Calculated properties

InAgSeS in I212121; r²SCAN+rVV10; electron effective mass me* along the c direction 0.10 m_0; electron mass parallel to the a-axis 0.11 m_0; effective electron mass in the b direction 0.13 m_0
Na2ScNpS4 in P2/m; r2SCAN; effective electron mass in the b direction 0.36 m_0; me* at 4° from a 0.63 m_0; electron effective mass at 4° from the normal to the ab plane 1.2 m_0